compound	case	theory	remark	reaction energy of filling the O vacancy (negative if favourable) (from ½Cl2, charge 0 when empty and +1 when filled, Fermi level at the conduction band minimum) [eV]	reaction energy of filling the O vacancy (negative if favourable) (from ½Cl2, charge +2 when empty and +1 when filled, Fermi level at the conduction band minimum) [eV]
chlorine substituting for oxygen in amorphous InGaZnO₄ with a low density of 4.75 g/cm³	at an O site originally bonded to Ga at 1.82 Å, In at 2.06 Å, In at 2.11 Å	HISS	a learned potential made the glass; not checked against measurements; one site in one model; a lower form of another sort isn't counted	-1.30	-2.14